EtCOOH adsorbed on TiN(111), with a full layer of NH in the places of the next N, coverage 1.08 per nm², intact | r2SCAN+rVV10 (remark: an idealized termination) | adsorbate distortion energy 0.04 eV